We ran GGA-PBEsol on the (0001) surface plane of Na-Bi compound NaBi₃ (P6₃/mmc, no. 194) (11.2 Å film) and found that its average distance from each atom to its closest neighbor is 3.337 angstrom, its geometric slab thickness excluding atomic radii is 8.952 angstrom and its separation of the closest pair of atoms is 3.304 angstrom. When the (110) surface plane of hawleyite (CdS) (8.2 Å film) is calculated with GGA-PBEsol, the average distance from each atom to its closest neighbor is 2.464 angstrom, the geometric slab thickness excluding atomic radii is 6.531 angstrom and the separation of the closest pair of atoms is 2.449 angstrom. When the (110) surface plane of Ni-Al compound Ni₂Al₅ (C2/m, no. 12) (10.6 Å film) is calculated with GGA-PBEsol, the average distance from each atom to its closest neighbor is 2.430 angstrom, the geometric slab thickness excluding atomic radii is 9.490 angstrom and the separation of the closest pair of atoms is 2.375 angstrom. We ran GGA-PBEsol on a freestanding sheet of VCr₂S₂Te₄ and found that its average distance from each atom to its closest neighbor is 2.408 angstrom, its thickness d from the bottommost to the topmost atom is 3.894 angstrom, its lattice constant a is 3.268 angstrom, its lattice parameter b is 17.37 angstrom and its avg. distance from S to its 3 NNs is 2.268 angstrom. We ran GGA-PBE on the marcasite-type RuSb₂(100) surface (9.0 Å film) and found that its average distance from each atom to its closest neighbor is 2.592 angstrom, its geometric slab thickness excluding atomic radii is 8.270 angstrom and its separation of the closest pair of atoms is 2.563 angstrom. We ran GGA-PBE on the (110) surface of VPtSi (F-43m) (10.3 Å film) (remark: doubtful) and found that its average distance from each atom to its closest neighbor is 2.466 angstrom, its geometric slab thickness excluding atomic radii is 8.349 angstrom and its separation of the closest pair of atoms is 2.385 angstrom. When the (100) surface plane of hafnium tungsten telluride HfWTe₈ (P422, no. 89) (19.8 Å film) is calculated with GGA-PBE, the average distance from each atom to its closest neighbor is 2.870 angstrom, the geometric slab thickness excluding atomic radii is 17.41 angstrom and the separation of the closest pair of atoms is 2.840 angstrom. We ran GGA-PBEsol on the ordered Cs₀.₂₅K₀.₇₅(110) surface (P4/mmm, no. 123) (11.3 Å film) and found that its average distance from each atom to its closest neighbor is 4.527 angstrom, its geometric slab thickness excluding atomic radii is 8.387 angstrom and its separation of the closest pair of atoms is 4.409 angstrom.